vdW-DF-cx predicts that Au₂RaCl₆ (space group Immm) has a formation enthalpy of -1.09 eV/atom.
optB86b-vdW gives V2Cu3Pd3 (space group C222) (remark: not the ground state; doubtful: it includes the strain energy of another functional's geometry) a formation enthalpy of -0.10 eV/atom.